According to DFT-r2SCAN, a Zn atom (bonded to 3 O; to 4 O without the defect; 2.60 Å from the defect) at an O vacancy (charge 0; the missing O was bonded to 1 In, 1 Ga and 1 Zn; nearest metals In at 1.4 Å, Ga at 1.4 Å, Zn at 2.6 Å, Zn at 3.4 Å and Zn at 3.5 Å) in low-density non-crystalline InGaZnO<sub>4</sub> (mass density 5.24 g/cm³) (remark: not checked against measurements; a learned potential made the glass; with the core hole its sign may differ) has a ΔE<sub>B</sub>(Zn 1s, initial state) with respect to the pristine-film Zn average of 0.82 eV and a Zn 1s BE shift (initial state only, same atom, defective minus pristine) of 1.10 eV.